rev-vdW-DF2 predicts that atomic Cl adsorbed on Si-terminated C54-TiSi2(111) precovered with 15.4 F per nm² (periodic surface cell of 1.36 square nanometres) (remark: the surface itself rearranges; the layer rearranges into a lower form than its reference; the layer has a lower arrangement that the search missed; may include a further rebuilding of the surface) has a closest Cl(ads)–Si(surf) contact of 2.09 Å.